We ran DFT (LDA) on a two-dimensional (2D) nanosheet of PtTaSe₂Te₂ (space group Pm, no. 6) (2-layer) (remark: doubtful: the average over energy may be far from the value at the Fermi level itself, and can even change the other way) and found that its average DOS within approximately ±0.2 eV of the Fermi level is 0.584 states/eV per atom.
We ran DFT-HSE06 on strontium replacing cesium in CsCl₂ (space group I4/mmm, no. 139) (1/10 substitution) and found that its theoretical maximum gap around the Fermi energy is 2.307 eV, its theoretical HOMO-LUMO gap is 2.307 eV, its total magnetic moment per cell is 1 Bohr magnetons and its maximum local spin moment is 0.460 Bohr magnetons.
We ran r2SCAN+SOC on Pb substituting for Ta (7-fold site) in Ta3B4 (space group Immm) (1 in 15) (remark: doubtful: it includes the strain energy of another functional's geometry) and found that its substitutional energy is 7.55 eV.
When the (010) MoTa₃As₃P surface (space group Cm, no. 8) (5.0 Å thick film) is calculated with DFT-r2SCAN, the average nearest-neighbour interatomic distance is 2.488 Å, the z_max − z_min of the slab's atomic positions is 4.150 Å and the closest atom–atom distance is 2.306 Å.
We ran DFT (LDA) on cadmium replacing silver in chalcopyrite silver aluminum sulfide (1/8 substitution) (remark: doubtful: it includes the strain energy of another functional's geometry) and found that its substitutional energy is 1.01 eV.
We ran DFT-r2SCAN on the (001) surface of AgSbS2 (space group P2/c) (5.4 Å film) and found that its ionisation energy is 5.39 eV.
When the (100) Ag₃AsSe₄ surface (space group Pmn2₁, no. 31) (4.0 Å thick film) is calculated with DFT (LDA), the ionisation energy is 5.36 eV.
We ran HISS on the (001) surface of GdS2 (space group P21/c) (7.8 Å film) and found that its CBM depth below vacuum is 3.94 eV.
When Zn₃Pd₂Ti (space group P4mm, no. 99) is calculated with DFT-HSE06, the average DOS within approximately ±0.4 eV of the Fermi level is 0.348 states/eV per atom, the DOS spin polarization near EF is 7.03 % and the maximum local spin moment is 0.716 Bohr magnetons.
When the (100) AgLuTe₂ surface (space group P4̄2₁m, no. 113) (3.4 Å thick film) is calculated with WC (remark: doubtful: it includes the strain energy of another functional's geometry), the E_surf is 0.68 J/m².
We ran PBEsol+DMFT on neutral antisite manganese on the titanium sublattice in full-Heusler AlMn₂Ti (cell size N_atoms = 32) and found that its largest lasting magnetic moment of any d shell in the paramagnetic regime is 2.668 Bohr magnetons and its highest instantaneous on-site magnetic moment of the d electrons is 3.057 Bohr magnetons.
We ran PBEsol+DMFT on the neutral sulfur vacancy (site 3 of 7) in TiHf₃S₇Se (space group Cm, no. 8) (cell size N_atoms = 36) and found that its largest lasting magnetic moment of any d shell in the paramagnetic regime is 0.632 Bohr magnetons and its highest instantaneous on-site magnetic moment of the d electrons is 1.511 Bohr magnetons.
When AlCu₃Ti₄ (space group P4mm, no. 99) is calculated with DFT (LDA), the average DOS within approximately ±0.4 eV of the Fermi level is 0.601 states/eV per atom.
When the (100) PtNa₂S₂ surface (space group Cmc2₁, no. 36) (5.3 Å thick film) is calculated with HISS (remark: doubtful: the k-mesh, or the interpolation on it, may be too coarse), the ionisation energy is 4.93 eV.
We ran DFT-HSE06 on α-zinc sulfate and found that its theoretical maximum gap around the Fermi energy is 6.250 eV and its theoretical HOMO-LUMO gap is 6.250 eV.
We ran DFT-r2SCAN on Hf substituting for Sc (12-fold site) in Sc5Pd2Au (space group I4/mcm) (1 in 20) and found that its substitutional energy is 0.58 eV.
When the (010) Fe₂Tb₂CSi₂ surface (space group C2/m, no. 12) (7.8 Å thick film) is calculated with DFT-PBEsol, the average DOS within approximately ±0.2 eV of the Fermi level is 2.430 states/eV per atom, the DOS spin polarization near EF is -68.29 % and the maximum local spin moment is 5.910 Bohr magnetons.
We ran DFT-r2SCAN on NiCaBa (space group P2₁/m, no. 11) and found that its closest atom–atom distance is 2.439 Å.
We ran DFT-PBEsol on Hf2CoGe2 (space group P4/mbm) (remark: without LO-TO splitting) and found that its highest phonon wavenumber at q = 0 (without LO–TO splitting) is 281 cm-1.
When neutral antisite indium on the bismuth sublattice in BiIn₅ (space group R32, no. 155) (24-atom supercell, In-rich conditions) is calculated with DFT-HSE06 (remark: doubtful: it includes the strain energy of another functional's geometry), the energy of formation is 0.14 eV.
When Au₂NiCo₃Mn₂N (space group Fmm2, no. 42) is calculated with DFT-PBEsol, the mass density is 12.00 g/cm3, the average nearest-neighbour interatomic distance is 2.077 Å, the cell parameter a is 7.378 Å, the b is 7.471 Å, the length of lattice vector c is 7.562 Å and the ⟨dNN⟩ for Ni is 1.959 Å.
When AuCu₂La (space group Cmcm, no. 63) is calculated with DFT-HSE06, the formation enthalpy is -0.34 eV/atom.
We ran DFT-r2SCAN on ZnCu₄Zr (space group F4̄3m, no. 216) and found that its average DOS within approximately ±0.4 eV of the Fermi level is 0.330 states/eV per atom.
We ran DFT-r2SCAN on neutral oxygen in an interstitial position in InZn₂Ca₂ (space group P4/mbm, no. 127) (cell size N_atoms = 30) and found that its average DOS within approximately ±0.4 eV of the Fermi level is 0.496 states/eV per atom.
We ran DFT-HSE06 on the (10-10) surface of SrAu2In (space group P63/mmc) (4.1 Å film) (remark: doubtful: it includes the strain energy of another functional's geometry) and found that its E_surf is 0.85 J/m².
When Hg₄Zn₄SeSTe₆ (space group Cm, no. 8) is calculated with PET-OMat-S (machine-learned potential), the transverse sound velocity vt of the polycrystalline aggregate is 1.585 km s⁻¹ and the Debye temperature derived from elastic moduli is 168.0 K.
We ran DFT-PBEsol on Zn₂NiSc₃ (space group C2/m, no. 12) and found that its average DOS within approximately ±0.4 eV of the Fermi level is 0.749 states/eV per atom.
We ran DFT-PBEsol on Ru₄VSc₃ (space group P4/mmm, no. 123) and found that its min. optical phonon freq. at Γ (imag. as negative) is 69.95 cm-1.
When the (100) BaLi₂SiTe₄ surface (space group I4̄2m, no. 121) (3.7 Å thick film) is calculated with DFT-HSE06, the theoretical direct gap Eg,dir is 2.393 eV.
We ran DFT (LDA) on nickel replacing cobalt in CoRuV₆ (space group Pm3̄, no. 200) (1/4 substitution) and found that its average DOS within approximately ±0.4 eV of the Fermi level is 0.953 states/eV per atom.
We ran DFT-HSE06 on the neutral oxygen vacancy (next to 3 Mg and 3 V) in VMg₂O₃ (space group C2/m, no. 12) (cell size N_atoms = 48) and found that its theoretical maximum gap around the Fermi energy is 2.844 eV, its theoretical HOMO-LUMO gap is 2.844 eV, its total magnetic moment per cell is 0.000 Bohr magnetons and its maximum local spin moment is 2.317 Bohr magnetons.
We ran DFT-HSE06 on the neutral nickel vacancy in AuNi₄Sc (space group F4̄3m, no. 216) (relative to the pure elements, supercell of 24 atoms) (remark: doubtful: it includes the strain energy of another functional's geometry) and found that its energy of formation is -0.59 eV.